Within PBE+D3(BJ), WNb₃S₄Se₄ [Cm, #8] (remark: doubtful) is found to have a mean density of states in a window of roughly ±0.4 eV centred on E_F of 0.596 states/eV per atom.